Crystal & Space group & Case & Functional & Remark & Result \\
\hline
hexagonal GaSeF & P6$_3$mc & - & TASK & - & harmonic average of the effective mass of holes over crystal directions 0.257 m_e \\
tetragonal Ba$_3$ZnAs$_2$O & P4/mmm & - & r2SCAN meta-GGA & - & harmonic average of the effective mass of holes over crystal directions 0.340 m_e; median of the energy distribution of optical transitions 4.283 eV \\
C5Br8F4N2O & C2/c & - & rVV10 & - & harmonic average of the effective mass of holes over crystal directions 2.583 m_e \\
tetragonal Cd$_2$GeSiN$_4$ & I-42m & +3% biaxial (001) strain at constant perpendicular cell length & MS-B86bl & doubtful: the gap is so narrow that the bands may be inverted & harmonic average of the effective mass of holes over crystal directions 1.553 m_e \\
rhombohedral LaAlO3 & R-3c & +3.6% shear strain between [1-100] and [11-20] & LAK & - & harmonic average of the effective mass of holes over crystal directions 1.570 m_e; energy relative to the unstrained structure 5.583 meV/atom; τ 4.697 GPa \\
ZrS2 & - & sheet & DFT-LDA & - & harmonic average of the effective mass of holes over crystal directions 0.249 m_e \\
rhombohedral SrPdH$_6$ & R-3m & - & WC & - & harmonic average of the effective mass of holes over crystal directions 0.377 m_e \\
monoclinic Sc$_2$Ge$_2$O$_7$ & C2/c & - & r2SCAN meta-GGA & doubtful & harmonic average of the effective mass of holes over crystal directions 3.223 m_e \\
triclinic SnSbF$_5$ & P1 & - & rev-vdW-DF2 & doubtful & harmonic average of the effective mass of holes over crystal directions 3.759 m_e \\
triclinic C$_{10}$H$_{11}$NTe & P-1 & pressurized to 1 GPa & optPBE-vdW & - & harmonic average of the effective mass of holes over crystal directions 2.208 m_e \\
tetragonal Cs$_2$SrCdSb$_2$ & P-4m2 & - & DFT (PBEsol) & - & harmonic average of the effective mass of holes over crystal directions 0.677 m_e; arithmetic mean of the Voigt and Reuss shear moduli 9.48 GPa; VRH Young's modulus 24.36 GPa; C$_{11}$ 36.06 GPa; C$_{12}$ 12.48 GPa \\
c-Hf$_3$N$_4$ & - & +1.2% [111] uniaxial strain & GLLB-SC & - & harmonic average of the effective mass of holes over crystal directions 0.553 m_e \\
Cs2MgGeS4 & I-42m & - & DFT (PBEsol) & - & harmonic average of the effective mass of holes over crystal directions 0.819 m_e; arithmetic mean of the Voigt and Reuss shear moduli 12.11 GPa; VRH Young's modulus 31.34 GPa; C$_{11}$ 44.20 GPa; C$_{12}$ 10.61 GPa \\
hexagonal InS & P6$_3$/mmc & - & DFT-LDA & - & harmonic average of the effective mass of holes over crystal directions 0.192 m_e \\
triclinic ScSeTe & P-1 & - & r2SCAN meta-GGA & - & harmonic average of the effective mass of holes over crystal directions 0.218 m_e; arithmetic mean of the Voigt and Reuss shear moduli 24.42 GPa; VRH Young's modulus 62.17 GPa; isotropic Poisson ratio (VRH) 0.273; speed of sound (longitudinal, polycrystalline) 3.876 km s⁻¹ \\
CdI2 & - & sheet & MS2 & - & harmonic average of the effective mass of holes over crystal directions 0.898 m_e \\